First-principles data

## ordered Sc0.25Al0.75N (Pm-3m, No. 221)
PET-OMat-S (machine-learned potential) results
E_f: -1.3 eV/atom

## monoclinic C5Nb6 (C2/m, No. 12)
SevenNet-0 (machine-learned potential) results
E_f: -0.6 eV/atom

## AuBa2Cl8In (P4mm, No. 99)
PBE+D3(BJ) results
volume per atom: 29 Å3/atom

## BrCdI, freestanding sheet, biaxially strained in plane by +1.6%
WC results
strain energy: 2.881 meV/atom
average in-plane stress σ2D (+ tensile, − compressive): 0.574 N/m

## AsClLi2 (P-6m2, No. 187)
r2SCAN results
N(E) within ~0.2 eV of EF: 0.094 states/eV per atom

## Co3Cu3Sn2 (Pmm2, No. 25)
PBEsol results
lattice constant a: 4.244 Å
b lattice parameter: 5.334 Å
c-axis lattice parameter: 4.559 Å
calculated density: 9.732 g/cm3
mean distance to the closest neighbouring atom: 2.550 Å

## ordered LiTa0.5Nb0.5PF (P-6m2, No. 187)
PBEsol results
calculated density: 6.067 g/cm3
mean distance to the closest neighbouring atom: 2.244 Å
lattice constant a: 2.887 Å
c-axis lattice parameter: 44.10 Å
average distance from the F site to its 6 nearest neighbors: 2.336 Å

## ZrTaSiGe (Pmm2)
PET-OMat-S (machine-learned potential) results
volume per atom: 18 Å3/atom

## ordered K0.5Li0.5TaO3 (Pmm2, No. 25)
PBEsol results
E_f: -2.7 eV/atom

## CoPdSi2 (P21, No. 4)
PBE+rVV10L results
N(E) within ~0.2 eV of EF: 0.420 states/eV per atom

## Si4WZr (F222, No. 22), in the unit cell of TiWSi4
PBEsol results
DOS at EF: 0.288 states/eV per atom

## YScAlInN4 (Cm), +1.2% uniaxial strain along [001]
r2SCAN results
conduction-band effective mass: 0.46 m_0

## O6Se2Ti (P21/c, No. 14), ε_biax = -0.8% in the (001) plane
PBE0 results
calculated energy band gap: 4.7 eV

## NbO6Sr2Zr (P4/mmm, No. 123)
PBEsol results
volume per atom: 13 Å3/atom

## FScSe3Zn2 (P-6m2, No. 187)
PBEsol results
lattice constant a: 3.736 Å
c-axis lattice parameter: 9.935 Å
calculated density: 5.968 g/cm3
mean distance to the closest neighbouring atom: 2.486 Å

## Pb2HfSnO6 (I4/m), -0.8% biaxial strain in the (100) plane
PBEsol results
strain energy: 1.827 meV/atom
avg. in-plane stress (+ = tension): -2.495 GPa

## AsCd2I (R3m, No. 160)
optB88-vdW results
remark: doubtful
C44: 4.92 GPa
Poisson's ratio (Hill): 0.364

## Cs2O8RbTa (I-42m, No. 121)
PW91 results
remark: doubtful
directional harmonic mean hole mass ⟨1/mh*⟩⁻¹: 5.545 m_0

## ordered Sr0.5Ca0.5F2 (R-3m, No. 166)
GLLB-SC results
calculated energy band gap: 12.8 eV

## N2TaV (P-6m2, No. 187)
PET-OMAD-S (machine-learned potential) results
volume per atom: 10 Å3/atom

## MoWO6 (Amm2), -1.6% biaxial strain in the (001) plane
PBE results
calculated lowest direct band-gap energy E_dir: 1.660 eV

## Cd2Ge2Sr (I4/mmm, No. 139)
optB88-vdW results
N(E) within ~0.2 eV of EF: 0.412 states/eV per atom

## ordered Sr0.5Ca0.5RuO3 (I-42m, No. 121), under an applied pressure of 12 GPa
PBEsol results
volume per atom: 11 Å3/atom

## Al2O6SrZr (P4/mmm, No. 123)
WC results
conduction-band effective mass: 0.60 m_0